RbAlPH (P63mc) | GGA-PBEsol | shear modulus (VRH average): 26.10 GPa | E_VRH: 64.54 GPa | C11: 88.19 GPa | C12: 33.95 GPa | C13: 19.86 GPa